{"compound": "o-hafnium oxide", "space_group": "Pca21", "system": "C substituting for O adjacent to C substituting for O (CO–CO), charge 0, at a 4-fold site of O, C1 symmetry, local vibrational mode: the highest of 2, mainly a stretch of C-C", "method": "r2SCAN", "remark": "its lab check passed, but had no case like this", "harmonic frequency [cm^-1]": 1368, "harmonic frequency with both ¹²C atoms of the defect replaced by ¹³C [cm^-1]": 1314}